Simulation summary

At the DFT-PBE level, the magnesium cadmium oxide Mg3CdO4 in P2/m (at the lattice parameters of Mg3ZnO4) shows an average nearest-neighbor distance of 2.097 Å and a mean bond length between the Cd site and its 6 nearest neighbours of 2.217 Å. According to DFT-PBE, the vanadium tungsten molybdenum silicide VWMoSi6 in Fmm2 ([100], [010] shear strain component = +6.75%) has an average nearest-neighbor distance of 2.536 Å, a shortest Mo nearest-neighbour distance of 2.539 Å and a longest Mo bond length in the first coordination shell of 2.675 Å. According to DFT (LDA), the barium tantalum tin oxide Ba2TaSnO6 in P4/mmm (at the lattice parameters of Pb2TaSnO6) (remark: doubtful) has an average nearest-neighbor distance of 2.153 Å. According to DFT-r2SCAN, AgCd2CCl in P4/mmm ([100], [001] shear strain component = +0.75%) has an average nearest-neighbor distance of 2.432 Å, a shortest Ag nearest-neighbour distance of 2.218 Å and a longest Ag bond length in the first coordination shell of 2.218 Å. At the DFT-PBE level, a sheet of SnS2 (-1.6% uniaxial strain along a shortest lattice vector) shows an average nearest-neighbor distance of 2.583 Å, an out-of-plane distance between the outermost atoms of 2.974 Å, a shortest S nearest-neighbour distance of 2.583 Å, a longest S bond length in the first coordination shell of 2.608 Å and a resulting in-plane strain in the transverse direction of 0.391 %. At the DFT-PBEsol level, CsW2N6 in Fd-3m (on the lattice of CsW2O6) shows an average nearest-neighbor distance of 2.085 Å and a mean bond length between the N site and its 2 nearest neighbours of 1.943 Å. According to DFT-PBE, a two-dimensional crystal of As2SeS2 (biaxially strained in plane by -1%) has an average nearest-neighbor distance of 2.314 Å, an out-of-plane distance between the outermost atoms of 2.974 Å, a shortest S nearest-neighbour distance of 2.277 Å and a longest S bond length in the first coordination shell of 2.304 Å. At the DFT-PBEsol level, the scandium gallium nitride ScGaN2 in P-3m1 (at the lattice parameters of ScInN2) shows an average nearest-neighbor distance of 2.275 Å and a mean bond length between the Ga site and its 6 nearest neighbours of 2.259 Å. According to DFT-PBEsol, SnSi3 in P-4m2 (+2.4% shear strain between [001] and [100]) has an average nearest-neighbor distance of 2.424 Å, a shortest Si nearest-neighbour distance of 2.379 Å and a longest Si bond length in the first coordination shell of 2.567 Å. At the DFT-PBEsol level, the cadmium tin sulfide CdSnS3 in R32 ([0001], [11-20] shear strain component = +3%) shows an average nearest-neighbor distance of 2.552 Å, a shortest Cd nearest-neighbour distance of 2.542 Å and a longest Cd bond length in the first coordination shell of 2.852 Å. According to DFT-PBE, a two-dimensional crystal of lithium bismuth chloride LiBiCl4 (biaxially strained in plane by -0.75%) has an average nearest-neighbor distance of 2.677 Å, an out-of-plane distance between the outermost atoms of 3.141 Å, a shortest Cl nearest-neighbour distance of 2.625 Å and a longest Cl bond length in the first coordination shell of 2.772 Å. According to DFT-PBEsol, the iron nitride Fe4N in Pm-3m ([001] axis strained uniaxially by -0.5%) (remark: doubtful) has an average nearest-neighbor distance of 2.000 Å, a shortest Fe nearest-neighbour distance of 1.841 Å and a longest Fe bond length in the first coordination shell of 2.620 Å. At the DFT-PBE level, the aluminum arsenide AlAs (+2.4% axial strain along [001] at fixed cross-section) shows an average nearest-neighbor distance of 2.502 Å, a shortest As nearest-neighbour distance of 2.502 Å and a longest As bond length in the first coordination shell of 2.502 Å. At the DFT-PBE level, the tungsten gallium selenide W4GaSe8 in F-43m (at the lattice parameters of W4GaS8) shows an average nearest-neighbor distance of 2.406 Å and an average first-shell bond length around the Se site of 2.504 Å. At the DFT-PBE level, MgCd2Zn2O5 in C2/m (-2.25% uniaxial strain along [100], other dimensions held) shows an average nearest-neighbor distance of 2.125 Å, a shortest Zn nearest-neighbour distance of 2.105 Å and a longest Zn bond length in the first coordination shell of 2.299 Å. At the DFT-r2SCAN level, the ruthenium iridium nickel silicide RuIr3Ni2Si3 in P3m1 (-3% axial strain along [0001] at fixed cross-section) shows an average nearest-neighbor distance of 2.331 Å, a shortest Si nearest-neighbour distance of 2.217 Å and a longest Si bond length in the first coordination shell of 2.638 Å. At the DFT-PBE level, rhombohedral LaAlO3 in R-3c (+1.6% biaxial strain in the (0001) plane, other dimensions held) shows an average nearest-neighbor distance of 2.057 Å, a shortest O nearest-neighbour distance of 1.946 Å and a longest O bond length in the first coordination shell of 1.946 Å. According to DFT-PBEsol, the zirconium chromium nitride ZrCrN2 in P4/mmm (at the lattice parameters of ZrTiN2) has an average nearest-neighbor distance of 2.203 Å and a mean bond length between the Cr site and its 6 nearest neighbours of 2.204 Å. According to DFT-r2SCAN, the indium aluminum nitride In5AlN6 in P-4m2 (+2.25% biaxial strain parallel to (001), zero out-of-plane strain) has an average nearest-neighbor distance of 2.136 Å, a shortest N nearest-neighbour distance of 1.984 Å and a longest N bond length in the first coordination shell of 2.194 Å. According to DFT-PBEsol, InPO4 in P3121 (at the lattice parameters of InAsO4) has an average nearest-neighbor distance of 1.630 Å and a mean bond length between the P site and its 4 nearest neighbours of 1.549 Å. At the DFT-PBEsol level, Cs2SiSe3 in C2/m ([001], [010] shear strain component = +5.4%) shows an average nearest-neighbor distance of 2.691 Å, a shortest Cs nearest-neighbour distance of 3.530 Å and a longest Cs bond length in the first coordination shell of 4.057 Å. According to DFT-PBEsol, the barium manganese iron oxide Ba2MnFeO6 in P4/mmm (+3% biaxial strain parallel to (001), zero out-of-plane strain) has an average nearest-neighbor distance of 2.130 Å, a shortest Ba nearest-neighbour distance of 2.789 Å and a longest Ba bond length in the first coordination shell of 2.831 Å. At the DFT-PBEsol level, RbAu3PI in P3m1 (+1.5% shear strain between [11-20] and [0001]) shows an average nearest-neighbor distance of 2.586 Å. At the DFT-r2SCAN level, the barium strontium titanium oxide BaSr2Ti3O9 in P-3m1 (+1% biaxial strain parallel to (0001), zero out-of-plane strain) shows an average nearest-neighbor distance of 2.142 Å, a shortest O nearest-neighbour distance of 1.981 Å and a longest O bond length in the first coordination shell of 1.989 Å.